At the r²SCAN level, CuYSe₂ [P2/m, No. 10] shows an electron effective mass m* of 0.37 m0.

At the HSE06 level, Ir₅Sr₂Ge₄ [Fmmm, No. 69] shows a near-Fermi-level density of states (DOS, window half-width ≈ 0.4 eV) of 0.286 states/eV per atom.

According to HSE06, Mg4IrPdGe2 [P-6m2] has a near-Fermi-level density of states (DOS, window half-width ≈ 0.4 eV) of 0.150 states/eV per atom, a G_H of 59.45 GPa, an aggregate Young's modulus Y (VRH) of 148.3 GPa, a second-order elastic constant C11 of 217.7 GPa, a second-order elastic constant C12 of 108.5 GPa and a second-order elastic constant C13 of 30.55 GPa.

At the PBEsol level, a (112̄0) thin film of ReCsCl₆ (about 14 Å thick (on the ordered crystal's own axes), with F for the outermost Cl) shows a vacuum work function of 5.85 eV.

At the PBEsol level, Bi₂CdZn₃Na₂K₂Sb₂ [Cm, No. 8] shows a formation enthalpy of -0.26 eV atom⁻¹.

According to SevenNet-l3i5+D3(BJ) (machine-learned potential), Sc₄GeO₈ [C2/m, No. 12] (remark: without LO-TO splitting) has a highest Γ-point phonon frequency of 687 1/cm.

At the vdW-DF2 level, substitutional Nb on the Mo site in Mo₂VCsO₈ [P3̄, No. 147] (1 in 6) (remark: doubtful: it includes the strain energy of another functional's geometry) shows a substitutional energy of -1.84 eV.

At the HSE03 level, MgNi3F8 [R-3m] shows a magnetic moment of 0.50 μB per atom.

According to SOGGA, the (110) surface of MoPt2Cu [P4/mmm] (3.9 Å film) (remark: doubtful: it includes the strain energy of another functional's geometry) has a surface formation energy of 2.69 J m-2.

At the PET-MAD-S 1.6 (machine-learned potential) level, substitutional Al on the Ir site in IrNiCuS₄ [Imma, No. 74] (1 in 4) shows a substitutional energy of -1.78 eV.

According to rVV10, TiZr₂Te₆ [C2/m, No. 12] has a volume of 30.3 Å^3/atom.

At the HSE06 level, a (001) thin film of NbGe (about 10 Å thick, with Ti for the outermost Nb) shows a calculated electronic band gap of 0.00 eV.

According to HSE06, Fe substituting for V (site 2 of 2) in V4AuC2S [P-6m2] (1 in 16) has a near-Fermi-level density of states (DOS, window half-width ≈ 0.4 eV) of 0.483 states/eV per atom.

According to PBEsol+DMFT, Ti3InS6 [P-3m1] has a largest screened d-shell local moment in the paramagnetic phase of 0.148 μB and a largest instantaneous d-shell magnetic moment of 1.490 μB.

At the r²SCAN+SOC level, the (101̄0) surface of Cu₂LaMg [P6₃/mmc, No. 194] (4.0 Å film) shows a vacuum work function of 2.86 eV.

At the mBEEF level, PtMoSnSe₆ [Cm, No. 8] (remark: doubtful: it includes the strain energy of another functional's geometry) shows a formation enthalpy of -0.24 eV atom⁻¹.

According to r²SCAN+SOC, a substitutional Ga dopant in hcp titanium (1 in 36) (remark: doubtful: it includes the strain energy of another functional's geometry) has a substitutional energy of -1.13 eV.

According to r²SCAN+D3(BJ), the (010) surface of Au₂Rb₄O [C2/m, No. 12] (10.8 Å film) has an EA of 1.71 eV.

According to PBEsol, a neutral O vacancy in Ra2LaOsO6 [Fm-3m] (30-atom cell) (remark: not the ground state; doubtful: the cell isn't fully relaxed) has a near-Fermi-level density of states (DOS, window half-width ≈ 0.4 eV) of 0.277 states/eV per atom, a degree of spin polarisation around E_F of -47.59 %, a cell spin magnetic moment of 8.998 μB and a maximum site-projected spin moment of 1.491 μB.

According to r²SCAN+D3(BJ), a two-dimensional structure of bismuth tellurochloride [P6₃mc, No. 186] (3 layers) has an energy of cleavage of 0.34 J m-2.

At the r²SCAN level, the (100) surface of PdRhLaSi₂ [I4̄m2, No. 119] (6.2 Å film) shows a calculated electronic band gap of 0.00 eV.

According to PET-OMat-S (machine-learned potential), a neutral Ag interstitial in Ag2CuSnSe4 [I-4] (32-atom cell, from the pure elements) has a formation energy E_f of 0.26 eV.

At the HSE06 level, a neutral I vacancy (next to 1 Mg and 2 V) in a sheet of VMgI₄ (36-atom cell, from the pure elements) shows a formation energy E_f of 3.34 eV.

At the PBEsol level, GaAl₃N₄ [I4̄2m, No. 121] shows a bulk elastic modulus of 198 GPa.

According to PET-MAD-S 1.6 (machine-learned potential), Cu₄P₄As₃N₅ [P1, No. 1] (remark: doubtful: the cell and its end members may not have kept one structure) has an energy of mixing ΔE_mix (reference states: CuPN₂ and CuPAs₂, both in space group I4̄2d) of 195.2 meV per atom.

According to LDA, a two-dimensional structure of zinc perrhenate [P3̄m1, No. 164] (1 layer) (remark: doubtful: it includes the strain energy of another functional's geometry) has a formation enthalpy of -1.85 eV atom⁻¹.

According to HSEsol, the (010) surface of AlInN₂ [Pna2₁, No. 33] (6.6 Å film) has an EA of 3.83 eV.

At the HSE06 level, SnSi₇C₂Ge₆ [Cm, No. 8] shows a calculated E_LUMO − E_HOMO of 0.000 eV.

At the PBEsol level, substitutional Sn on the Si site (site 1 of 2) in Hf₅Si₄ [P4₁2₁2, No. 92] (1 in 16) shows a near-Fermi-level density of states (DOS, window half-width ≈ 0.4 eV) of 0.506 states/eV per atom.

According to PBEsol, PtCo₅Rh₂Ru₂ [C2/m, No. 12] has a near-Fermi-level density of states (DOS, window half-width ≈ 0.4 eV) of 1.409 states/eV per atom, a degree of spin polarisation around E_F of -17.44 % and a maximum site-projected spin moment of 1.737 μB.

At the r²SCAN+rVV10 level, a two-dimensional structure of WTa₂S₅Se [Cm, No. 8] (2 layers) shows a near-Fermi-level density of states (DOS, window half-width ≈ 0.2 eV) of 0.540 states/eV per atom.

According to rev-vdW-DF2, substitutional Ti on the Ta site (site 1 of 2) in AlMoTa₂N₂ [P2₁/m, No. 11] (1 in 8) has a near-Fermi-level density of states (DOS, window half-width ≈ 0.4 eV) of 0.359 states/eV per atom.